First-principles data

When the reaction F* + Hf(MeCp)2Me(OMe) → OMe* + Hf(MeCp)2MeF (Hf(MeCp)2Me(OMe) = methoxo(methyl)bis(methylcyclopentadienyl)hafnium) on a-HfO2 (F coverage: 6.7 nm⁻²) (1.19 nm² of surface per supercell) is calculated with r2SCAN+rVV10 (remark: not checked against measurements; one patch of a glass that a learned potential made; the slab has a lower form), the ΔE_rxn (separated reactants → adsorbed products) is -1.36 eV, the net reaction energy with reactants and products at infinite separation is -0.22 eV and the energy of desorption of the volatile product is 1.15 eV.

We ran rev-vdW-DF2//r2SCAN+rVV10 on the reaction Ru(tmm)(CO)3 → Ru(tmm)(CO)2* + CO* (Ru(tmm)(CO)3 = tricarbonyl(trimethylenemethane)ruthenium) at a full inhibitor layer of imidazole (bound by imidazole → C3H3N2* + ½ H2; 4.4 per nm²) on clean Ru(0001) surface (1.57 nm² of surface per supercell) (remark: not checked against measurements; the inhibitors move aside, over an unknown barrier) and found that its ΔE_rxn (separated reactants → adsorbed products) is -0.40 eV.

When the reaction [C2H6N]* + Ru(acac)2(CO)2 → [C2H6N]Ru(acac)2(CO)* + CO (Ru(acac)2(CO)2 = bis(acetylacetonato)dicarbonylruthenium) at a full inhibitor layer of bis(dimethylamino)dimethylsilane (bound by SiMe2(NMe2)2 → SiC4H12N* + C2H6N*; 1.1 per nm²) on clean TiN(100) (1.78 nm² of surface per supercell) is calculated with optB88-vdW//r2SCAN+rVV10 (remark: not checked against measurements), the net reaction energy with reactants and products at infinite separation is 1.16 eV.

When the reaction [C7H5O2]* + MoO2Cl2 → Cl* + [C7H5O2]MoO2Cl at a full inhibitor layer of benzoic acid (bound by PhCOOH + OH* → C7H5O2* + H2O; 3.4 per nm²), less one molecule per cell, on amorphous SiO2 with 4.1 OH per nm² (1.45 nm² cell) is calculated with r2SCAN+rVV10 (remark: not checked against measurements; one patch of a glass that a learned potential made; the slab has a lower form), the net reaction energy with reactants and products at infinite separation is 0.70 eV.

We ran rev-vdW-DF2//r2SCAN+rVV10 on the reaction HfI4 → HfI3* + I* at a full inhibitor layer of aniline (bound by aniline → C6H6N* + ½ H2; 2.7 per nm²), less one molecule per cell, on clean W(110) surface (1.48 nm² of surface per supercell) (remark: not checked against measurements; other bonds change too) and found that its ΔE_rxn (separated reactants → adsorbed products) is -3.05 eV.